First-principles data

compound; system; functional; length of its H-Ge bond to the surface (before the kick) [Å]; Bader charge of the kicked H (before the kick) [e]
initially clean asymmetric-dimer Ge(100)-p(2×2) with HF added to a coverage of 3.1 × 10¹⁴ cm⁻²; recoil ejection of H from the surface, outward normal impulse on the hydrogen atom, bound to 1 surface germanium atom and recessed 0.12 Å from the highest atom, 1.28 nm² simulation cell at 0 K; DFT (r2SCAN); 1.54; -0.23